First-principles data

Calculations on hexagonal NbRhGa in P$\bar{6}$2m with DFT (r2SCAN) yield a reflectance (450 nm) of 53 %, a reflectance (550 nm) of 58 %, a reflectance (633 nm) of 58 % and a reflectance (650 nm) of 58 %. With r2SCAN+rVV10, we obtain for monoclinic C$_{15}$H$_{22}$O$_{2}$ in C2 a mean Bader basin volume (C) of 9.0 Å³, a mean Bader basin volume (H) of 6.4 Å³ and a mean Bader basin volume (O) of 18.0 Å³. Calculations on trigonal Zr$_{8}$Sn$_{2}$C$_{3}$N$_{3}$ in P$\bar{3}$m1 with DFT (r2SCAN) yield an elastic constant (C11) of 338 GPa, an elastic constant (C12) of 102 GPa, an elastic constant (C13) of 109 GPa, an elastic constant (C33) of 313 GPa, an elastic constant (C44) of 118 GPa and an elastic constant (C14) of 1.7 GPa. With DFT (r2SCAN), we obtain for tetragonal ScPd$_{4}$Au$_{3}$ in I4/mmm a states at the Fermi level of 0.26 per eV per atom. With DFT (r2SCAN), we obtain for Na3Mg2H7 in I4/mmm a formation energy of -0.28 eV/atom. Calculations on tetragonal ordered Zr$_{0.5}$Ti$_{0.5}$Ga in P4/mmm with DFT (r2SCAN) yield a plasma frequency of 4.10 eV, a rms Fermi velocity of 4.73 ×10⁵ m/s, a resistivity times mean free path of 15.4 ×10⁻¹⁶ Ω m², a lowest plasma frequency of 3.90 eV, a highest plasma frequency of 4.19 eV and a resistivity times mean free path along best axis of 14.8 ×10⁻¹⁶ Ω m². Calculations on RuAu5Zn6 in Cmmm with DFT (r2SCAN) yield a colour CIELAB (L*) of 80, a colour CIELAB (a*) of 4, a colour CIELAB (b*) of 1 and a colour CIELAB (C*) of 4. With r2SCAN+rVV10, we obtain for triclinic KTlGeSeS$_{2}$ in P$\bar{1}$ a formation energy of -0.78 eV/atom.